First-principles data

With DD-PBE0 on r2SCAN geometries, we obtain for interstitial Ir in a-SiCN:H with 39 at.% H (q = +1, mean over supercells) (remark: not checked against measurements; the glass is a bond-switching model; a lower path may be missing) an effective migration barrier over 10 Å, measured from the lowest site of 4.20 eV. With r2SCAN+rVV10 on r2SCAN geometries, we obtain for an extra Mg atom in hydrogenated amorphous silicon, with 10% H (charge 0, mean over cells) (remark: not checked against measurements; a learned potential made the glass; a saddle is unconfirmed; charge or spin leaves the guest in some cells; may be too low, as a lower state was found) an effective migration barrier over 10 Å, measured from the lowest site of 2.09 eV. Calculations on bismuth interstitial in amorphous Al2O3 (q = +1, mean over supercells) with PBEsol on r2SCAN geometries (remark: not checked against measurements; a learned potential made the glass; a lower path may be missing) yield an effective migration barrier over 10 Å, measured from the lowest site of 4.07 eV. With PBEsol on r2SCAN geometries, we obtain for an extra Ca atom in amorphous SiBCN with 8% H (charge 0, mean over cells) (remark: not checked against measurements; the glass is a bond-switching model; the guest binds to a flaw of the glass in some cells; a lower path may be missing) an effective migration barrier over 10 Å, measured from the lowest site of 2.49 eV.